dissociation of adsorbed CH3CHCH into adsorbed CH2CHCH and H on the Al/Co-terminated CoAl(110) surface / harmonic transition-state theory on r2SCAN+rVV10//rev-vdW-DF2 (remark: the same calculation in rev-vdW-DF2 missed its lab check on barriers; the energy of spin polarization is rev-vdW-DF2's; the slab's lower magnetic state isn't used) / log10 of the forward rate constant in s⁻¹ (200 °C) 3.8 / log10 of the forward rate constant in s⁻¹ (300 °C) 5.3 / log10 of the forward rate constant in s⁻¹ (400 °C) 6.4 / log10 of the backward rate constant in s⁻¹ (300 °C, per site at unit coverages) 3.0